At the DFT (PBEsol) level, tetragonal Mn2Ni3Ag in P4/mmm, #123 shows a net magnetic moment μ of 1.43 μ_B/atom.
At the BLYP level, cubic CrAg3Te4 in P-43m, #215 shows a net magnetic moment μ of 0.15 μ_B/atom.
At the DFT (PBEsol) level, rhombohedral Ti2FeB6 in R-3m, #166 shows a net magnetic moment μ of 0.27 μ_B/atom.
According to hybrid DFT (HSE06), tetragonal HfVNi2Ge4 in P4mm, #99 (in the HfTiNi2Ge4 lattice) has a net magnetic moment μ of 0.36 μ_B/atom.